DFT results

TiN(111) with a full monolayer of O at the next-layer N lattice sites and 1/3 ML H bonded to O, reaction O-H* + Ru(cymene)(chd) → O-Ru(cymene)(chd·H)* (Ru(cymene)(chd) = (1,3-cyclohexadiene)(p-cymene)ruthenium), 0.93 nm² surface unit cell, gas-phase pressure of 10 Pa by transition-state theory on rev-vdW-DF2//r²SCAN+rVV10 (remark: this method missed its lab check on sticking probabilities; a higher saddle may lie on the way; crowded by its periodic images; the product can fall back, so it assumes a further step that takes 1 s) => log10(r_net / s⁻¹) per site at 150 °C, competing reactions neglected -10.3, log10(r_net / s⁻¹) per site at 250 °C, competing reactions neglected -11.2, log10(r_net / s⁻¹) per site at 350 °C, competing reactions neglected -11.8, log10(r_net / s⁻¹) per site at 450 °C, competing reactions neglected -12.2
clean (0001) surface of ruthenium, reaction HfCl4 → HfCl3* + Cl* at a full inhibitor layer of trimethoxy(propyl)silane (bound by Si(nPr)(OMe)3 → SiC6H15O3* + ½ H2; 1.9 per nm²), 1.57 nm² surface unit cell, gas-phase pressure of 10 Pa by transition-state theory on rev-vdW-DF2//r²SCAN+rVV10 (remark: not checked against measurements; from a constrained structure, not a true saddle; the inhibitors move aside, over an unknown barrier; the top may be a constrained point on the way into the layer; with estimated vibrations) => log10(r_net / s⁻¹) per site at 250 °C, competing reactions neglected -1.3, log10(r_net / s⁻¹) per site at 350 °C, competing reactions neglected -1.2
clean (111) surface of copper, reaction C5H7N2* + H2 → IMe + H* at a full inhibitor layer of 1,3-dimethylimidazol-2-ylidene (bound by IMe → C5H7N2* + ½ H2; 3.4 per nm²), 1.48 nm² surface unit cell, gas-phase pressure of 10 Pa by transition-state theory on optB88-vdW//r²SCAN+rVV10 (remark: r2SCAN+rVV10 missed its lab check on layers' densities and losses; a higher saddle may lie on the way; the loss may only thin the layer) => log10(r_net / s⁻¹) per site at 150 °C, competing reactions neglected -8.4, log10(r_net / s⁻¹) per site at 250 °C, competing reactions neglected -6.2, log10(r_net / s⁻¹) per site at 350 °C, competing reactions neglected -4.7, log10(r_net / s⁻¹) per site at 450 °C, competing reactions neglected -3.6
clean (110) surface of tungsten, reaction [C4H10O3Si]H* + Hf(NMe2)4 → [C4H10O3Si]Hf(NMe2)3* + HNMe2 (Hf(NMe2)4 = tetrakis(dimethylamido)hafnium) at a full inhibitor layer of butyltrihydroxysilane (bound by Si(nBu)(OH)3 → SiC4H11O3* + ½ H2; 5.4 per nm²), less one molecule per cell,, 1.48 nm² surface unit cell, gas-phase pressure of 10 Pa by transition-state theory on rev-vdW-DF2//r²SCAN+rVV10 (remark: not checked against measurements; the reference layer relaxed to a lower form; with estimated vibrations) => log10(r_net / s⁻¹) per site at 150 °C, competing reactions neglected -17.8, log10(r_net / s⁻¹) per site at 250 °C, competing reactions neglected -15.7, log10(r_net / s⁻¹) per site at 350 °C, competing reactions neglected -14.3
amorphous SiO2 with 4.1 OH per nm², reaction O-H* + Mo(MeCp)(CO)2(NO) → O-Mo(CO)2(NO)* + MeCpH (Mo(MeCp)(CO)2(NO) = dicarbonyl(methylcyclopentadienyl)(nitrosyl)molybdenum) at a full inhibitor layer of (dimethylamino)trimethylsilane (bound by SiMe3(NMe2) + H* → SiC3H9* + C2H7N; 2.8 per nm²), 1.45 nm² cell, gas at 10 Pa by transition-state theory on r²SCAN+rVV10 (remark: not checked against measurements; a higher saddle may lie on the way; a structure isn't fully relaxed; from a constrained structure, not a true saddle; one patch of a glass that a learned potential made; the slab has a lower form; with estimated vibrations) => log10(r_net / s⁻¹) per site at 150 °C, competing reactions neglected -37.7, log10(r_net / s⁻¹) per site at 250 °C, competing reactions neglected -30.7, log10(r_net / s⁻¹) per site at 350 °C, competing reactions neglected -26.0
hydroxyl-covered (-111) face of monoclinic-phase HfO2 with 2.3 singly coordinated and 2.3 bridging OH species per nm², reaction [C4H9S]* + MoO2Cl2 → Cl* + [C4H9S]MoO2Cl* at a full inhibitor layer of butanethiol (bound by BuSH + OH* → C4H9S* + H2O; 3.8 per nm²), less one molecule per cell,, 1.31 nm² surface unit cell, gas-phase pressure of 10 Pa by transition-state theory on rev-vdW-DF2//r²SCAN+rVV10 (remark: not checked against measurements; from a constrained structure, not a true saddle; in the adsorbed product the ligand only bridges to the surface; the product can fall back, so it assumes a further step that takes 1 s; the separated products may be too high; with estimated vibrations) => log10(r_net / s⁻¹) per site at 250 °C, competing reactions neglected -1.2, log10(r_net / s⁻¹) per site at 400 °C, competing reactions neglected -2.6, log10(r_net / s⁻¹) per site at 550 °C, competing reactions neglected -4.5